Computed values

formula, space group, system, functional, remark, result
orthorhombic Ti₄CN, Cmmm, -, PET-MAD-S 1.6 (machine-learned potential), -, highest phonon frequency at q = 0 for the cell used in the calculation 655.0 cm^-1
orthorhombic SnPb₂STe₂, Imm2, -, rev-vdW-DF2, -, highest phonon frequency at q = 0 for the cell used in the calculation 161.9 cm^-1
orthorhombic Zn₃MgSTe₃, Pmm2, -, r2SCAN, -, highest phonon frequency at q = 0 for the cell used in the calculation 285.7 cm^-1
LiH3SO, C2/m, -, rVV10, -, highest phonon frequency at q = 0 for the cell used in the calculation 3641 cm^-1
HfTiRh2As2, P-4m2, -, r2SCAN, -, highest phonon frequency at q = 0 for the cell used in the calculation 268.6 cm^-1; excess enthalpy over a mechanical mixture of F4̄3m TiRhAs and F4̄3m HfRhAs 8.297 meV atom⁻¹
wurtzite GaAs, P6₃mc, -, PBEsol, -, highest phonon frequency at q = 0 for the cell used in the calculation 263.7 cm^-1
hexagonal BP, P6₃/mmc, -, vdW-DF3-opt1, -, highest phonon frequency at q = 0 for the cell used in the calculation 952.7 cm^-1
tetragonal GaAl₂AsP₂, I4̄m2, -, HSE06, -, highest phonon frequency at q = 0 for the cell used in the calculation 451.6 cm^-1
orthorhombic AlNaH₄, Cmcm, -, r2SCAN+D3(BJ)-ATM, -, highest phonon frequency at q = 0 for the cell used in the calculation 1888 cm^-1
monoclinic B₂AlInPAs₃, Cm, -, PBEsol, -, highest phonon frequency at q = 0 for the cell used in the calculation 667.0 cm^-1; excess enthalpy over a mechanical mixture of Cm B₂Al₂PAs₃ and Cm B₂In₂PAs₃ 3.169 meV atom⁻¹
monoclinic La₆N₂O₂Se₃S, Cm, -, PBEsol, -, highest phonon frequency at q = 0 for the cell used in the calculation 527.2 cm^-1; excess enthalpy over a mechanical mixture of C2/m La₃NOS₂ and C2/m La₃NOSe₂ 9.310 meV atom⁻¹
SbAsO4, I41/a, -, HSE06, -, highest phonon frequency at q = 0 for the cell used in the calculation 814.3 cm^-1
tetragonal Ag₄MgCaSe₈, I4̄, -, PET-OMAD-S (machine-learned potential), -, highest phonon frequency at q = 0 for the cell used in the calculation 248.1 cm^-1
RbKNb2O6, I4mm, -, r2SCAN, -, highest phonon frequency at q = 0 for the cell used in the calculation 883.2 cm^-1
cubic BiInY₆C₂, Fm3̄m, -, HSE12, -, highest phonon frequency at q = 0 for the cell used in the calculation 477.6 cm^-1; Poisson's ratio (Voigt–Reuss–Hill average) 0.185; longitudinal sound velocity vl (polycrystalline) 5.287 km s⁻¹; transverse acoustic velocity vT in polycrystalline form 3.287 km s⁻¹; elastic Debye temperature θD 376.6 K
AlSbO2, C2/m, -, MACE-MPA-0 (machine-learned potential), -, highest phonon frequency at q = 0 for the cell used in the calculation 542.3 cm^-1
monoclinic BiYK₂Se₂S₂, P2/m, -, r2SCAN, -, highest phonon frequency at q = 0 for the cell used in the calculation 241.0 cm^-1; excess enthalpy over a mechanical mixture of P2/m K₂YBiS₄ and P2/m K₂YBiSe₄ 4.769 meV atom⁻¹
InAlSe3, Cc, -, r2SCAN, -, highest phonon frequency at q = 0 for the cell used in the calculation 398.2 cm^-1
BaSr2BPO3, P63mc, -, r2SCAN+D3(BJ), -, highest phonon frequency at q = 0 for the cell used in the calculation 1251 cm^-1; excess enthalpy over a mechanical mixture of P63/mmc Sr₃BPO₃ and P63/mmc Ba₃BPO₃ -2.840 meV atom⁻¹
tetragonal PbHf₃O₈, I4̄2m, -, PBEsol, -, highest phonon frequency at q = 0 for the cell used in the calculation 678.8 cm^-1
triclinic GaAlBaSiSe₆, P1, -, r2SCAN, -, highest phonon frequency at q = 0 for the cell used in the calculation 437.2 cm^-1; excess enthalpy over a mechanical mixture of P1 BaGa₂SiSe₆ and P1 BaAl₂SiSe₆ 1.163 meV atom⁻¹
trigonal SbSeBr, P3m1, -, PET-OMat-S+D3(BJ) (machine-learned potential), -, highest phonon frequency at q = 0 for the cell used in the calculation 213.5 cm^-1
orthorhombic-II ZrO₂, -, -, PBEsol, -, highest phonon frequency at q = 0 for the cell used in the calculation 678.0 cm^-1
monoclinic CuAcF₆, C2/m, under 10 GPa, SevenNet-0 (machine-learned potential), -, highest phonon frequency at q = 0 for the cell used in the calculation 576.3 cm^-1
orthorhombic SnLiTi₂, Cmmm, -, PET-OMat-S (machine-learned potential), -, highest phonon frequency at q = 0 for the cell used in the calculation 390.4 cm^-1
monoclinic CdAg₂GeSeS₃, Cm, -, r2SCAN, -, highest phonon frequency at q = 0 for the cell used in the calculation 366.4 cm^-1; excess enthalpy over a mechanical mixture of I4̄2m Ag₂CdGeS₄ and I4̄2m Ag₂CdGeSe₄ 1.431 meV atom⁻¹
monoclinic TeSe₃O₈, Pm, -, SevenNet-0+D3(BJ) (machine-learned potential), -, highest phonon frequency at q = 0 for the cell used in the calculation 864.8 cm^-1
SrCa3F8, Pm-3m, -, PBEsol, -, highest phonon frequency at q = 0 for the cell used in the calculation 391.3 cm^-1; excess enthalpy over a mechanical mixture of Fm3̄m CaF₂ and Fm3̄m SrF₂ 11.70 meV atom⁻¹
orthorhombic CdPb₃TeS₃, Pmmm, -, r2SCAN, -, highest phonon frequency at q = 0 for the cell used in the calculation 218.1 cm^-1
triclinic Zr₄AsP₃Te₂Se₂, P1, -, r2SCAN, -, highest phonon frequency at q = 0 for the cell used in the calculation 318.8 cm^-1; excess enthalpy over a mechanical mixture of Imm2 Zr₂As₂TeSe and Imm2 Zr₂P₂TeSe 2.303 meV atom⁻¹
orthorhombic Mn₂LiNaCs₂Te₄, C222, -, LC-ωPBE, not the ground state, highest phonon frequency at q = 0 for the cell used in the calculation 346.4 cm^-1; maximum spin magnetic moment on a single atom 4.687 μB
ZrSn3O8, Cm, -, PBEsol, -, highest phonon frequency at q = 0 for the cell used in the calculation 854.6 cm^-1; excess enthalpy over a mechanical mixture of C2/m SnO₂ and C2/m ZrO₂ -2.806 meV atom⁻¹